DFT results

RhMgSi₂ (No. 63), (010)-oriented surface, 8.9 Å film by v2-sregTM → work function 3.61 eV
GaNi₁₄Ta (No. 123), substitutional Mn impurity at the Ni site (site 1 of 5), 1 in 28 by r2SCAN+rVV10 (remark: doubtful: it includes the strain energy of another functional's geometry) → substitution energy -1.06 eV
Cu₂AgCl₄ (No. 111), substitutional Hg impurity at the Cu site, 1 in 8 by HSE06 hybrid DFT (remark: doubtful) → net spin moment of the cell 3 μB
Hg₂CdS₃ (No. 9) by PET-MAD-S 1.6+D3(BJ) (machine-learned potential) → energy of formation -0.46 eV/atom